GeMoO4 [C2/m, No. 12] (temperature: 300) was studied in Boltzmann equation in the hybrid HSE06, where its average fractional linewidth Γ/ω at T = 300 K from the HSE06 phonon BTE equals 0.87 % and its relative weight of the Wigner coherence term in κ_lat at 300 K (BTE with the HSE06 hybrid functional) equals 1.88 %. CaCrF6 [R-3, No. 148] was studied in Boltzmann equation in the hybrid HSE06, where its average fractional linewidth Γ/ω at T = 300 K from the HSE06 phonon BTE equals 15.50 %. Within Boltzmann equation in the hybrid HSE06, SrFeTeO6 [C2, No. 5] (temperature: 300) is found to have an average fractional linewidth Γ/ω at T = 300 K from the HSE06 phonon BTE of 1.49 % and a relative weight of the Wigner coherence term in κ_lat at 300 K (BTE with the HSE06 hybrid functional) of 3.09 %. V2O3(OH)2 [C2/m, No. 12] (temperature: 300) was studied in Boltzmann equation in the hybrid HSE06+D3, where its average fractional linewidth Γ/ω at T = 300 K from the HSE06 phonon BTE equals 6.49 % and its relative weight of the Wigner coherence term in κ_lat at 300 K (BTE with the HSE06 hybrid functional) equals 7.43 %. Gd3InO6 [R-3, No. 148] (temperature: 300) was studied in Boltzmann equation in the hybrid HSE06, where its average fractional linewidth Γ/ω at T = 300 K from the HSE06 phonon BTE equals 1.86 % and its relative weight of the Wigner coherence term in κ_lat at 300 K (BTE with the HSE06 hybrid functional) equals 4.73 %. Within Boltzmann equation in the hybrid HSE06, ZrMoO5 [C2/c, No. 15] (temperature: 300) is found to have an average fractional linewidth Γ/ω at T = 300 K from the HSE06 phonon BTE of 10.42 %. chalcopyrite CdSnAs2 [I-42d, No. 122] (temperature: 300) was studied in Boltzmann equation in the hybrid HSE06, where its average fractional linewidth Γ/ω at T = 300 K from the HSE06 phonon BTE equals 1.31 %. Zn4B6O13 [I-43m, No. 217] was studied in Boltzmann equation in the hybrid HSE06, where its average fractional linewidth Γ/ω at T = 300 K from the HSE06 phonon BTE equals 0.81 %. CuMgV2O7 [Cc, No. 9] (temperature: 300) was studied in Boltzmann equation in the hybrid HSE06, where its average fractional linewidth Γ/ω at T = 300 K from the HSE06 phonon BTE equals 3.17 % and its relative weight of the Wigner coherence term in κ_lat at 300 K (BTE with the HSE06 hybrid functional) equals 26.51 %. Within Boltzmann equation in the hybrid HSE06, CaGaP [Cmcm, No. 63] (temperature: 300, grain: 20) is found to have an average fractional linewidth Γ/ω at T = 300 K from the HSE06 phonon BTE of 1.22 % and a relative weight of the Wigner coherence term in κ_lat at 300 K (BTE with the HSE06 hybrid functional) of 1.65 %. A-site-ordered perovskite SrCu3Sn4O12 (temperature: 300) was studied in Boltzmann equation in the hybrid HSE06, where its average fractional linewidth Γ/ω at T = 300 K from the HSE06 phonon BTE equals 1.09 %. Within Boltzmann equation in the hybrid HSE06, Ca2Mn3O8 [C2/m, No. 12] (temperature: 300) is found to have an average fractional linewidth Γ/ω at T = 300 K from the HSE06 phonon BTE of 0.90 % and a relative weight of the Wigner coherence term in κ_lat at 300 K (BTE with the HSE06 hybrid functional) of 2.00 %. Within Boltzmann equation in the hybrid HSE06+D3, Si2Te [Cmcm, No. 63] (temperature: 300) is found to have an average fractional linewidth Γ/ω at T = 300 K from the HSE06 phonon BTE of 0.95 % and a relative weight of the Wigner coherence term in κ_lat at 300 K (BTE with the HSE06 hybrid functional) of 0.59 %. ZnCrF5 [P-1] (temperature: 300) was studied in Boltzmann equation in the hybrid HSE06, where its average fractional linewidth Γ/ω at T = 300 K from the HSE06 phonon BTE equals 7.41 % and its relative weight of the Wigner coherence term in κ_lat at 300 K (BTE with the HSE06 hybrid functional) equals 38.51 %. Within Boltzmann equation in the hybrid HSE06, HfAsTe [Immm, No. 71] (temperature: 300) is found to have an average fractional linewidth Γ/ω at T = 300 K from the HSE06 phonon BTE of 0.30 % and a relative weight of the Wigner coherence term in κ_lat at 300 K (BTE with the HSE06 hybrid functional) of 0.53 %. Within Boltzmann equation in the hybrid HSE06, Ca2MnSnO6 [P21/c, No. 14] (temperature: 300) is found to have an average fractional linewidth Γ/ω at T = 300 K from the HSE06 phonon BTE of 1.81 % and a relative weight of the Wigner coherence term in κ_lat at 300 K (BTE with the HSE06 hybrid functional) of 9.11 %.